Calculated properties

* N4Ti3V (space group Cmmm): r²SCAN mass density 5.54 g/cm³, decomposition energy (negative if stable) 10 meV atom⁻¹, crystal binding energy relative to isolated atoms 6.52 eV/atom, density of states at the Fermi level 0.32 per eV per atom
* ordered Hg0.25Cd0.75Te (space group I-42m): r2SCAN+rVV10 mass density 6.28 g/cm³, decomposition energy (negative if stable) 3 meV atom⁻¹, crystal binding energy relative to isolated atoms 2.25 eV/atom
* GeO5W (space group P2_1/c): r2SCAN+rVV10 mass density 7.46 g/cm³, decomposition energy (negative if stable) 87 meV atom⁻¹, crystal binding energy relative to isolated atoms 5.88 eV/atom
* Al8Fe7 (space group C2/m): r²SCAN mass density 5.23 g/cm³, decomposition energy (negative if stable) 32 meV atom⁻¹, crystal binding energy relative to isolated atoms 4.31 eV/atom, density of states at the Fermi level 0.32 per eV per atom
* Al2FeIr3 (space group P-3m1): r²SCAN mass density 14.10 g/cm³, crystal binding energy relative to isolated atoms 6.29 eV/atom, density of states at the Fermi level 0.23 per eV per atom
* Ca3DyAlTi3O12 (space group Pc): B3LYP mass density 4.83 g/cm³
* W3S7 (space group C2): r2SCAN+rVV10 mass density 6.58 g/cm³, decomposition energy (negative if stable) 16 meV atom⁻¹, crystal binding energy relative to isolated atoms 5.48 eV/atom
* Bi5Fe7O18 (space group C2): r²SCAN mass density 6.63 g/cm³, decomposition energy (negative if stable) 48 meV atom⁻¹, crystal binding energy relative to isolated atoms 4.64 eV/atom
* Al2MgO4 (space group R3m): r²SCAN mass density 3.47 g/cm³, crystal binding energy relative to isolated atoms 5.98 eV/atom [lab value: Al2MgO4 (Fd-3m): cohesive energy 6.101 eV per atom; Al2MgO4 (spinel, Fd-3m): density 3.578 g/cm³ (298 K)]
* BaLaO2 (space group P-6m2): r²SCAN mass density 6.78 g/cm³, decomposition energy (negative if stable) 148 meV atom⁻¹, crystal binding energy relative to isolated atoms 5.77 eV/atom, density of states at the Fermi level 0.14 per eV per atom
* AgBHf2O6 (space group P2_1/c): r²SCAN mass density 8.38 g/cm³, decomposition energy (negative if stable) 47 meV atom⁻¹, crystal binding energy relative to isolated atoms 6.79 eV/atom
* O2SnSr (space group Pbca): r2SCAN+rVV10 mass density 5.45 g/cm³, decomposition energy (negative if stable) 43 meV atom⁻¹, crystal binding energy relative to isolated atoms 5.11 eV/atom
* GeSc2SnV2 (space group I4mm): GGA-PBEsol mass density 5.93 g/cm³, decomposition energy (negative if stable) 147 meV atom⁻¹, density of states at the Fermi level 1.21 per eV per atom
* Ge3MoSe6 (space group P2/c): r2SCAN+rVV10 mass density 5.80 g/cm³, decomposition energy (negative if stable) 141 meV atom⁻¹, crystal binding energy relative to isolated atoms 3.71 eV/atom, density of states at the Fermi level 0.19 per eV per atom
* GaS3Sr (space group P-1): r²SCAN mass density 3.56 g/cm³, decomposition energy (negative if stable) 87 meV atom⁻¹, crystal binding energy relative to isolated atoms 4.07 eV/atom
* CrF7W (space group P2_1): r2SCAN+U+rVV10 mass density 5.15 g/cm³, decomposition energy (negative if stable) 14 meV atom⁻¹